DFT results

DFT (r2SCAN) gives cubic AlAs in F-43m (relaxed [100] tensile loading at a fixed hydrostatic pressure of −2 GPa, stress and strain measured from equilibrium at that pressure) a transverse strain (perpendicular to the load and to [010], at 1% tensile strain) of -0.3 %, a transverse strain (perpendicular to the load and to [010], at 2.5% tensile strain) of -0.7 %, a transverse strain (perpendicular to the load and to [010], at 5% tensile strain) of -1.4 %, a transverse strain (perpendicular to the load and to [010], at 7.5% tensile strain) of -1.9 %, a transverse strain (perpendicular to the load and to [010], at 10% tensile strain) of -2.5 % and a transverse strain (perpendicular to the load and to [010], at 12.5% tensile strain) of -2.8 %.
DFT (r2SCAN) predicts that Pt in Fm-3m (in tension along [111], other stresses relaxed) (remark: a lower, probably false magnetic state was set aside; past the first instability in r2SCAN) has a transverse strain (perpendicular to the load and to [1-10], at 5% tensile strain) of -1.7 %, a transverse strain (perpendicular to the load and to [1-10], at 7.5% tensile strain) of -2.3 %, a transverse strain (perpendicular to the load and to [1-10], at 10% tensile strain) of -2.8 %, a transverse strain (perpendicular to the load and to [1-10], at 12.5% tensile strain) of -3.2 %, a transverse strain (perpendicular to the load and to [1-10], at 15% tensile strain) of -3.6 % and a transverse strain (perpendicular to the load and to [1-10], at 17.5% tensile strain) of -3.9 %.
DFT (r2SCAN) gives cubic Ru in Fm-3m (relaxed [100] tensile loading at a fixed hydrostatic pressure of −2 GPa, stress and strain measured from equilibrium at that pressure) a transverse strain (along [010], at 1% tensile strain) of -0.3 %, a transverse strain (along [010], at 2.5% tensile strain) of -0.8 % and a transverse strain (along [010], at 5% tensile strain) of -1.5 %.
DFT (r2SCAN) gives RhAl in Pm-3m (in tension along [111], other stresses relaxed) a transverse strain (perpendicular to the load and to [1-10], at 15% tensile strain) of -3.6 %.
DFT (r2SCAN) gives cubic ZrC in Fm-3m (tensile loading in the [110] direction, uniaxial stress state) (remark: past the first instability in r2SCAN) a transverse strain (perpendicular to the load and to [001], at 30% tensile strain) of -3.0 %, a transverse strain (perpendicular to the load and to [001], at 32.5% tensile strain) of -3.3 %, a transverse strain (perpendicular to the load and to [001], at 35% tensile strain) of -3.8 % and a transverse strain (perpendicular to the load and to [001], at 37.5% tensile strain) of -4.7 %.
DFT (r2SCAN) predicts that an ordered alloy formed by replacing 1 out of every 32 Ge atoms with Si in Ge in Fd-3m (neutral Ge31Si supercell, space group I-43m, uniaxial tension along [111], all other stress components relaxed) has a transverse strain (along [1-10], at 1% tensile strain) of -0.1 %, a transverse strain (along [1-10], at 2.5% tensile strain) of -0.4 %, a transverse strain (along [1-10], at 5% tensile strain) of -0.6 %, a transverse strain (along [1-10], at 7.5% tensile strain) of -0.8 %, a transverse strain (along [1-10], at 10% tensile strain) of -1.0 % and a transverse strain (along [1-10], at 12.5% tensile strain) of -1.1 %.
DFT (r2SCAN) gives cubic SrF2 in Fm-3m (cubic fluorite phase, [100] tensile loading, zero lateral and shear stresses) (remark: past the first instability in r2SCAN) a transverse strain (perpendicular to the load and to [010], at 47.5% tensile strain) of -1.7 %, a transverse strain (perpendicular to the load and to [010], at 50% tensile strain) of -1.1 %, a transverse strain (perpendicular to the load and to [010], at 52.5% tensile strain) of -0.5 %, a transverse strain (perpendicular to the load and to [010], at 55% tensile strain) of 0.2 %, a transverse strain (perpendicular to the load and to [010], at 57.5% tensile strain) of 0.9 % and a transverse strain (perpendicular to the load and to [010], at 60% tensile strain) of 1.7 %.
DFT (r2SCAN) predicts that BN in P63mc (wurtzite structure, in tension along [10-10], other stresses relaxed) has a transverse strain (perpendicular to the load and to [-12-10], at 1% tensile strain) of 0.0 %, a transverse strain (perpendicular to the load and to [-12-10], at 2.5% tensile strain) of -0.1 %, a transverse strain (perpendicular to the load and to [-12-10], at 5% tensile strain) of -0.3 %, a transverse strain (perpendicular to the load and to [-12-10], at 7.5% tensile strain) of -0.4 %, a transverse strain (perpendicular to the load and to [-12-10], at 8.8% tensile strain) of -0.4 % and a transverse strain (perpendicular to the load and to [-12-10], at 10% tensile strain) of -0.5 %.